Calculated properties

| formula | symmetry | case | functional | remark | surface formation energy [J/m²] |
|---|---|---|---|---|---|
| orthorhombic CoFeNi3 | Cmcm | (001)-oriented surface, 3.5 Å thick | MACE-MPA-0 (machine-learned potential) | - | 2.17 |
| cubic GeMn4S8 | F-43m | (001)-oriented surface, 13.9 Å thick | LDA | doubtful: it includes the strain energy of another functional's geometry | 0.44 |
| monoclinic AuCsSe3 | C2/c | (001)-oriented surface, 10.6 Å thick | BLYP | doubtful: it includes the strain energy of another functional's geometry | 0.06 |
| triclinic BaCrF8Sr2 | P-1 | (110)-oriented surface, 3.5 Å thick | MACE-MPA-0 (machine-learned potential) | - | 0.32 |
| Cd2SnS2Se | P3m1 | (11-20) surface, 9.9 Å film | PBEsol | - | 0.51 |
| Cu3Au-type InPt3 | - | (311)-oriented surface, 7.2 Å thick | r2SCAN+SOC | doubtful: it includes the strain energy of another functional's geometry | 1.75 |
| LaBi3 | I4/mmm | (100) surface, 4.7 Å film | LDA (VWN) | doubtful: it includes the strain energy of another functional's geometry | 0.72 |
| orthorhombic Au2BiSr2 | Cmmm | (110)-oriented surface, 9.0 Å thick | HSE06 | doubtful: it includes the strain energy of another functional's geometry | 0.79 |
| tetragonal AgCoY2 | P4/mmm | (110)-oriented surface, 9.5 Å thick | HSE06 | doubtful: it includes the strain energy of another functional's geometry | 1.19 |
| monoclinic Pb5S6Sn | C2/m | (010)-oriented surface, 6.2 Å thick | PBEsol | - | 0.59 |
| cubic H6Na2Pd | Fm-3m | (111)-oriented surface, 4.2 Å thick | r2SCAN+rVV10 | - | 0.28 |
| hexagonal AlIn3O6 | P-6m2 | (11-20)-oriented surface, 6.8 Å thick | vdW-DF3-opt2 | doubtful: it includes the strain energy of another functional's geometry | 1.14 |
| hexagonal AsHf2NiP | P63/mmc | (10-10)-oriented surface, 13.0 Å thick | r2SCAN+rVV10 | doubtful: it includes the strain energy of another functional's geometry | 2.15 |
| hexagonal Al3Ir2PdZr3 | P-62m | (10-10)-oriented surface, 18.5 Å thick | HSE06 | doubtful: it includes the strain energy of another functional's geometry | 2.32 |
| tetragonal CHf2In2Ti4 | I4/mmm | (101)-oriented surface, 9.8 Å thick | PET-OMAD-S (machine-learned potential) | - | 1.59 |
| LaCoAl | Pbcm | (100) surface, 5.6 Å film | vdW-DF3-opt1 | doubtful: it includes the strain energy of another functional's geometry | 0.85 |
| K2N2F | C2/m | (010) surface, 3.8 Å film | PBEsol | - | 0.26 |
| tetragonal Ge2InPd7 | I4/mmm | (100)-oriented surface, 8.0 Å thick | mBEEF | doubtful: it includes the strain energy of another functional's geometry | 1.22 |
| orthorhombic AlAu2 | Pnma | (001)-oriented surface, 17.7 Å thick | PET-OMat-S (machine-learned potential) | - | 0.96 |
| hexagonal IrN3Sr3 | P63/m | (0001)-oriented surface, 7.9 Å thick | r2SCAN | - | 0.73 |
| monoclinic In2Zn4Zr3 | C2/m | (010)-oriented surface, 8.8 Å thick | vdW-DF-C09 | doubtful: it includes the strain energy of another functional's geometry | 1.86 |
| Hf3Si2 | P4/mbm | (101) surface, 6.4 Å film | PBEsol | - | 2.57 |
| TiCo3 | I4/mmm | (100) surface, 5.3 Å film | WC | doubtful: it includes the strain energy of another functional's geometry | 3.08 |
| Nb4VC5 | C2/m | (110) surface, 8.8 Å film | HSE06 | doubtful: it includes the strain energy of another functional's geometry | 3.24 |